Simulation summary

r2SCAN+D3(BJ) run on C20H28I2O4 in P2_1/c finished: hole mass (harmonic mean over directions) = 4.662 m_e, shear modulus (Hill average) = 4.41 GPa, Young's modulus (Hill average) = 11.31 GPa, Poisson's ratio (Hill average) = 0.281